{"formula": "NiCu₂O₃", "sg": "Pmmn, orthorhombic", "case": "at a temperature of 600 K", "xc": "r2SCAN+U", "κ_L,a [W m-1 K-1]": 11, "κ_ph ∥ b [W m-1 K-1]": 8.9, "κ_L,c [W m-1 K-1]": 6.5}
{"formula": "Th₂FeSe₅", "sg": "C2/c, monoclinic", "xc": "HSE06 hybrid DFT", "ε_inf": 8.99, "optical index n": 3.00, "optical anisotropy Δn": 0.107, "sub-bandgap reflectance": 0.250, "electronic contribution to the polarizability [Å³ per formula unit]": 34.3}
{"formula": "ZnMgTe₂", "sg": "P3m1, trigonal", "xc": "r2SCAN and r2SCAN+rVV10", "remark": "signs depend on the cell's orientation", "ionic contribution to the electro-optic coefficient r33 [pm/V]": 0.05, "ionic contribution to the electro-optic coefficient r22 [pm/V]": 0.15, "ionic contribution to the electro-optic coefficient r13 [pm/V]": 0.24, "ionic contribution to the electro-optic coefficient r51 [pm/V]": -0.04}
{"formula": "CoNbB₂", "sg": "Pnma, orthorhombic", "xc": "r2SCAN meta-GGA", "vibrational Helmholtz free energy at 50 K [meV/atom]": 75, "vibrational Helmholtz free energy at 100 K [meV/atom]": 75, "vibrational Helmholtz free energy at 200 K [meV/atom]": 68, "vibrational Helmholtz free energy at 298 K [meV/atom]": 55, "vibrational Helmholtz free energy at 600 K [meV/atom]": -20, "vibrational Helmholtz free energy at 1000 K [meV/atom]": -173}
{"formula": "InCu₄Ca", "sg": "F4̄3m, cubic", "xc": "r2SCAN meta-GGA", "bulk resistivity at room temperature [μΩ cm]": 14.0}
{"formula": "CsP₇", "sg": "Pbcm, orthorhombic", "case": "at a temperature of 300 K", "xc": "r2SCAN+rVV10", "phonon thermal conductivity [W m-1 K-1]": 1.0, "isotope-pure lattice thermal conductivity (LTC) [W m-1 K-1]": 1.0, "lattice thermal conductivity including grain-boundary scattering (100 nm grains) [W m-1 K-1]": 0.95, "lattice thermal diffusivity α_L [mm²/s]": 0.77, "isochoric volumetric heat capacity [MJ/(m³ K)]": 1.36, "heat-capacity-weighted mean anharmonic linewidth relative to frequency (%)": 2.2}
{"formula": "Ga₂TeSe₂", "sg": "Cc, monoclinic", "xc": "r2SCAN+rVV10", "single-axis rms displacement u_rms (Ga, 0 K) [Å]": 0.046, "single-axis rms displacement u_rms (Te, 0 K) [Å]": 0.040, "single-axis rms displacement u_rms (Se, 0 K) [Å]": 0.047}
{"formula": "γ-CuTi-type AgTi", "xc": "r2SCAN meta-GGA", "electrical resistivity along the a axis at room temperature [μΩ cm]": 8.9, "resistivity parallel to c at room temperature [μΩ cm]": 16}